crystal	symmetry	system	functional	remark	result
3C-SiC	F4̄3m, no. 216	Zn_Si center, charge q = 0, 2S = 2, n_def = 1×10²⁰ cm⁻³	r²SCAN + T-matrix and Boltzmann transport	this method missed its lab check; leaves out scattering by the defect's spin or reorientation; rough, as its spin state depends on the k-points	mean phonon-defect scattering rate from the force-constant change alone (2 THz) 0.84 ns⁻¹; mean phonon-defect scattering rate from the force-constant change alone (3 THz) 5.6 ns⁻¹; mean phonon-defect scattering rate from the force-constant change alone (4 THz) 28 ns⁻¹; mean phonon-defect scattering rate from the force-constant change alone (6 THz) 250 ns⁻¹; mean phonon-defect scattering rate from the force-constant change alone (8 THz) 150 ns⁻¹; mean phonon-defect scattering rate from the force-constant change alone (12 THz) 80 ns⁻¹
neutral Cr atom interacting with a neutral Zr atom in vacuum	-	lowest state found, E(AB) − E(A) − E(B)	scalar-relativistic LDA	not checked against measurements	interaction energy (1.2 Å apart) 30.82 eV; interaction energy (1.3 Å apart) 15.77 eV; interaction energy (1.4 Å apart) 6.740 eV; interaction energy (1.5 Å apart) 1.612 eV; interaction energy (1.6 Å apart) -1.394 eV; interaction energy (1.8 Å apart) -3.582 eV
amorphous SiCN:H with a hydrogen content of 39 at.% (simulation cell Si₃₆N₂₂C₂₈H₅₄)	-	one NO molecule, most favorable site in one cell, center to nearest glass atom 2.64 Å before insertion, shortest contact after insertion 2.39 Å for N–H	r²SCAN on r²SCAN+rVV10 geometries	not checked against measurements; the glass is a bond-switching model; the search can miss sites where the gas takes an electron or reacts	solution energy (from the free gas, negative if bound) -0.12 eV
aqueous cleavage of the Ga-O bond of Ga(OH)2(H2O)-OZn(OH)(H2O)2 (a cluster model of an oxide of In, Ga, Zn or Sn, such as IGZO or ITO) by H2O2 (keeping its O-O bond)	-	with 3 extra explicit water molecules and 1 M etchant, route where the new group first attaches to the metal	r²SCAN-D4/SMD//B3LYP-D4	this method missed its lab check; the metal has fewer neighbors than in many solids, so may react far more easily than its film; the metal may hold too few waters; ωB97M-V's barriers on metals are below measured ones; forms with a further bridge, which can be much lower, were left out	Gibbs energy barrier at 25 °C (largest rise from the reactants or any minimum reached first) 50.7 kJ/mol; log10 of the Eyring rate per bond in s⁻¹ (25 °C, 1 mol/L of etchant) 3.9
a-Si₃N₄ with 4.3 NH₂/nm² and 4.3 NH/nm²	-	reaction RuO4 → RuO4* (in which the surface's Si-N bond parts) at a full inhibitor layer of 2,2,6,6-tetramethyl-3,5-heptanedione (enol) (bound by Hthd + NH2* → C11H19O2* + NH3; 1.7 per nm²), less one molecule per cell,, lateral cell area 1.16 nm², under 10 Pa of gas	transition-state theory on r²SCAN+rVV10	not checked against measurements; from a constrained structure, not a true saddle; its edge-sharing tetrahedra may be unusually reactive; one patch of a glass that a learned potential made; the reference layer relaxed to a lower form; the slab has a lower form; with estimated vibrations	log10 of the prefactor of the reaction from the adsorbed state in s⁻¹ (250 °C) 12.3; log10 of the rate constant of the reaction from the adsorbed state in s⁻¹ (250 °C) -28.7
BN(CH₃)₂* → N(CH₃)₂* + B* on W(110)	-	-	harmonic transition-state theory on optB88-vdW//rev-vdW-DF2	the same calculation in rev-vdW-DF2 missed its lab check on barriers	log10 of the forward rate constant in s⁻¹ (200 °C) -0.4; log10 of the forward rate constant in s⁻¹ (300 °C) 1.9; log10 of the forward rate constant in s⁻¹ (400 °C) 3.6; log10 of the backward rate constant in s⁻¹ (300 °C, per site at unit coverages) 5.8
a-SiO₂ slab with 4.1 surface OH per nm²	-	reaction OH* + Hacac → acac* + H2O (Hacac = acetylacetone (enol)), lateral cell area 1.45 nm², under 10 Pa of gas	transition-state theory on r²SCAN+rVV10	this method missed its lab check on sticking probabilities; a higher saddle may lie on the way; one patch of a glass that a learned potential made; the slab has a lower form	log10 of the net rate per site in s⁻¹, ignoring competing reactions (150 °C) -5.2; log10 of the net rate per site in s⁻¹, ignoring competing reactions (250 °C) -4.6; log10 of the net rate per site in s⁻¹, ignoring competing reactions (350 °C) -4.2; log10 of the net rate per site in s⁻¹, ignoring competing reactions (450 °C) -3.9
a shorted capacitor of wurtzite Al0.67Sc0.33N (0001) between N-ended WN(0001) electrodes	-	8 cation planes thick, ordered alloy with zigzag chains of the rarer cation, NiAs-type WN strained to fit the film, abrupt single-domain model	RPBE on r²SCAN+rVV10 geometries	the same calculation in HSE06 missed its lab check; an electrode reconstructed; a band edge is near the Fermi level in r2SCAN+rVV10, so carriers may spill into the film	electron barrier (interface that the polarization points away from) 2.39 eV; electron barrier (interface that the polarization points toward) 2.74 eV; hole barrier (interface that the polarization points away from) 0.61 eV; hole barrier (interface that the polarization points toward) 0.26 eV
ZrO₂:Y (Pca2₁, 6.25% cation-site substitution, 1.56% of O sites vacant for charge balance)	-	+3% biaxially strained (001) film, disorder represented by a single Zr₃₀Y₂O₆₃ SQS, concerted polarization flip via Pbcm as the oxygens pass between cations from one side of their plane to the other	DFT (PBEsol)	the same calculation in r2SCAN+rVV10 missed its lab check; real films switch at far lower fields	intrinsic coercive field from the path's steepest slope (forward) 14.8 MV/cm; intrinsic coercive field from the path's steepest slope (backward) 14.0 MV/cm
SiI₂OCH(CH₂N(CH₃)₂)(CH₃)_ad → dmap_ad + SiI₂_ad at the (111) surface of NiSi₂ (Si-terminated)	-	dmap: 1-dimethylamino-2-propoxide	harmonic transition-state theory on RPBE//rev-vdW-DF2	the saddle has no imaginary mode on a rigid slab; a reactant or product has no intact minimum	log10 of the forward rate constant in s⁻¹ (200 °C) 5.3; log10 of the forward rate constant in s⁻¹ (300 °C) 6.6; log10 of the forward rate constant in s⁻¹ (400 °C) 7.5
(0001) surface of wurtzite CoO bearing 5.7 bridging OH groups per square nanometre, representing cobalt native oxide	-	reaction Ru(tmm)(CO)3 → C7H5O3Ru* + H* (by C-H scission, and then H2O leaves to the gas, taking the surface's OH with it; Ru(tmm)(CO)3 = tricarbonyl(trimethylenemethane)ruthenium), 1.40 nm² supercell	rev-vdW-DF2//r²SCAN+rVV10	r2SCAN+rVV10 missed its lab check on barriers; a lower path may exist; this method nearly closes the oxide's gap	activation barrier (from the adsorbed state) 0.77 eV; transition-state energy (relative to the separated reactants) 0.33 eV
gaseous SiF3(hfac)⁺	-	doublet, rearranged, cation of: trifluoro(hexafluoroacetylacetonato)silane	ωB97X-D3(BJ)	-	zero-point energy 2.085 eV
NbAl₃	I4/mmm, no. 139	substitutional Nb on the Al sublattice paired with a single Al vacancy, tetragonal D0_22-ordered, space group I4/mmm (No. 139)	r²SCAN + transition-state theory with r²SCAN vibrations	this method missed its lab check on diffusion in compounds; uses lower magnetic states in which it wasn't relaxed	log10 of the defect's own diffusion coefficient in cm²/s at 300 °C (in the basal plane) -15.4
gaseous NFBr⁻	-	triplet, in loosely held pieces, anion of: bromofluoronitrogen	ωB97X-D3(BJ)	-	zero-point energy 0.081 eV
Si₀.₅Ge₀.₅(100)-(2×1) with one F per dimer atom	-	etch step (*Ge)(*Si)SiF2 + HF(g) → (*Si)SiF3 + *GeH (HF breaking the Si-Ge back bond; once the site has reacted with 1 F2), initial bond lengths of one Si at the site: Si–F 1.59 and 1.59 Å, Si–Si 2.34 Å, Si–Ge 2.38 Å, 1.22 nm² surface cell	ωB97M-V//r²SCAN+rVV10	r2SCAN+rVV10 missed its lab check on barriers; one random arrangement of the alloy	activation barrier (from the adsorbed state) 1.62 eV; transition-state energy (relative to the separated reactants) 1.12 eV; reverse barrier 2.21 eV
Ga on W's site in free-standing monolayer 2H-WSe2	-	-	HSE06 hybrid DFT	a lower bound, as the guest's own compounds aren't counted; not checked against measurements	formation energy when neutral (W-rich, with Ga from solid Ga) 3.89 eV; formation energy when neutral (Se-rich, with Ga from solid Ga) 1.95 eV
Mg-doped m-ZrO₂ (P21/c), 3.12 cat% Mg, with 1.56% compensating O vacancies	-	epitaxial constraint: polar phase (111), biaxial strain +1%, orientation of lowest energy for this phase, 1 SQS, Zr₃₁MgO₆₃	DFT (PBEsol)	not checked against measurements; the monoclinic phase is strongly distorted	mean static permittivity (at fixed strain) 22.5; static permittivity normal to the film (at fixed strain, with its long axis at about 55° to the film's normal, its twofold axis at about 55° to the film's normal and the normal within its obtuse angle) 22.9; mean optical permittivity 5.42; lowest principal static permittivity (at fixed strain) 21.3; middle principal static permittivity (at fixed strain) 22.7; highest principal static permittivity (at fixed strain) 23.6
GaAs	F-43m	Ga on As's site at the perfect screw dislocation, Burgers vector 1/2⟨110⟩, line along ⟨110⟩, core structure: glide set, reconstructed with a double period, one defect per 16.0 Å of line	HSE06 on r²SCAN geometries	not checked against measurements	transition level above the bulk valence band (-1/-2, in the bulk) 0.73 eV
low-density a-InGaZnO₄ (ρ = 5.24 g/cm³)	-	Zn atom (neighbours O at 1.89, 1.93, 2.16 and 2.24 Å; nearest metal Ga at 2.70 Å; 2.95 Å from the defect) at an O vacancy (charge +2; the missing O was bonded to 1 In, 1 Ga and 1 Zn; nearest metals In at 2.5 Å, Zn at 2.7 Å, Ga at 2.8 Å, Zn at 3.0 Å and In at 3.1 Å)	HSE06 ΔSCF on r²SCAN geometries	not checked against measurements; a learned potential made the glass; without the cell's charged background, about 0.2 eV higher per unit of positive charge	core-level Zn 2p binding-energy shift (relative to its element's mean in the defect-free film) 1.12 eV
AlN	P6₃mc, no. 186	Ge solute atom at an N lattice site near the I2 SF on (0001), q = -1	HSE06 on r²SCAN geometries	not checked against measurements	segregation energy (on the site nearest the fault plane, negative if bound, from the side of the polar fault on which the guest's energy is lower) -0.040 eV; segregation energy (on the lowest site near the fault, negative if bound, from the side of the polar fault on which the guest's energy is lower) -0.185 eV
non-crystalline In–Ga–Zn oxide with [In]:[Ga]:[Zn] = 2:1:2	-	O atom (bonded to 1 In, 1 Ga and 2 Zn at 1.95 to 2.16 Å), no defects, quench #4	r2SCAN meta-GGA	such values missed their lab check; a learned potential made the glass; the sign means little, as η is near 1	quadrupole coupling C_Q of ¹⁷O 1.67 MHz; field-gradient asymmetry η 0.98
gas-phase reaction Mo(OMe)4 → MoH(OMe)3 + HCHO	-	-	ωB97M(2)//PBE0-D3(BJ)	not checked against measurements; a ground state's spin is unsure	reaction enthalpy at 298 K 156.8 kJ/mol
amorphous In-Ga oxide (In:Ga = 3:1)	-	O atom (bonded to 3 In and 1 Ga; 3.08 Å from the defect) at interstitial H (charge +1; as a hydroxyl; nearest metals In at 2.6 Å, In at 2.7 Å, In at 2.8 Å, In at 2.9 Å and In at 3.0 Å)	r2SCAN meta-GGA	not checked against measurements; a learned potential made the glass; includes a lasting rearrangement of the glass; without the cell's charged background, about 0.2 eV higher per unit of positive charge; with the core hole its sign may differ	initial-state O 1s binding-energy shift (relative to its element's mean in the defect-free film) 0.61 eV; initial-state O 1s binding-energy shift (relative to the same atom without the defect) 0.20 eV
nitrogen at the coincidence-site-lattice interface between ruthenium (0001) and titanium (0001)	-	area per solute 1.01 nm², surface cell ratio 16:13, relative rotation 13.9°, residual Ti strain 2.2% / 2.2%	RPBE	the same calculation in r2SCAN missed its lab check; an idealized interface, with no sites tried inside the Ti; the conductor would break within itself first	Rice-Wang change in the work of separation per solute atom (negative if embrittling) (solute on the Ti fracture surface) -1.23 eV
amorphous In-Ga oxide (In:Ga = 2:1)	-	In atom (neighbours O at 2.02, 2.07, 2.09, 2.13 and 2.21 Å; nearest metal In at 3.08 Å; 5.3 Å from the defect) at an O vacancy (charge +1; the missing O was bonded to 2 In and 2 Ga; nearest metals Ga at 1.8 Å, Ga at 1.9 Å, In at 2.6 Å, In at 2.9 Å and Ga at 3.4 Å)	HSE06 on r²SCAN geometries	a learned potential made the glass; this form is never the stable one in HSE06	net s spin on the atom (in its PAW sphere) 0.002 electrons; net p spin on the atom (in its PAW sphere) 0.003 electrons; net d spin on the atom (in its PAW sphere) 0.001 electrons
dissociative ionization of gas-phase CFCl by electron impact to give CCl⁺ + F + 2e⁻	-	-	r²SCAN-D4//ωB97X-D3(BJ)	-	thermochemical threshold energy at 0 K 14.03 eV
bare alpha-Al₂O₃ (0001)	-	C atom (bonded to H, N and C; one of 2 alike) of intact adsorbed pyridine, surface coverage 0.73 nm⁻²	r²SCAN on r²SCAN+rVV10 geometries	-	Bader charge of C (ground state) 0.50 e; range of the initial-state C 1s shifts over the like atoms (highest less lowest) 0.09 eV
Si-doped, O-deficient polar orthorhombic Pca2_1 Hf₀.₅Zr₀.₅O₂ with Si on 6.25% of cation sites and uncompensated vacancies on 3.12% of O sites	-	no applied stress, random alloy modelled by one Hf₁₅Zr₁₅Si₂O₆₂ SQS, single-domain, axis convention: 1 the longest axis, 3 parallel to P on the fluorite-referenced branch	r²SCAN+rVV10	not checked against measurements; the polar phase is strongly distorted; functionals disagree widely	piezoelectric constant e33 -1.47 C/m²
CH₂CH₂I* → C₂H₄* + I* on Ru(0001)	-	-	harmonic transition-state theory on rev-vdW-DF2	this method missed its lab check on barriers; no saddle, as the path falls straight to the products; a reactant or product has no intact minimum	log10 of the backward rate constant in s⁻¹ (300 °C, per site at unit coverages) -4.9
free-standing Hf₀.₅Zr₀.₅O₂ slab (parent phase: polar orthorhombic Pca21, orientation: (001), cation layers: 4)	-	spontaneous polarization along c, Hf and Zr on alternating atomic planes, 1 F⁻ per 26 Å² added at the positive surface with an equal number of O exchanged for F at the negative one	one-shot HSE06 on r²SCAN+rVV10 orbitals and geometries	not checked against measurements; the k-mesh can miss a band edge	ionisation energy (polarization's positive face) 7.14 eV; ionisation energy (polarization's negative face) 8.15 eV; electron affinity (polarization's positive face) 2.21 eV; electron affinity (polarization's negative face) 3.22 eV; theoretical band gap (counting any surface states) 4.94 eV
clean Si(001)-(2×1) under −3.0% biaxial strain	-	reaction SiH2Cl2(g) → SiH2Cl* + Cl* (dissociative adsorption; the two halves go to the two atoms of one dimer) at whichever two nearby dimer atoms give the lowest path (bare Si and bare Si), 2.22 nm² surface cell	transition-state theory on rev-vdW-DF2//r²SCAN+rVV10	r2SCAN+rVV10 missed its lab check on barriers	log10 of the rate constant of crossing the barrier in s⁻¹ (from the adsorbed state, 800 °C) 11.2; log10 of the rate constant of crossing the barrier in s⁻¹ (from the adsorbed state, 1000 °C) 11.3
Ni in place of one Si atom 4.2 Å below the Ru/Si-terminated CsCl-type RuSi(110) surface	-	-	RPBE on rescaled rev-vdW-DF2 geometries	the same calculation in rev-vdW-DF2 missed its lab check on pure metals	substitution energy (Ni taken from ferromagnetic solid Ni, Si returned to solid Si) 1.37 eV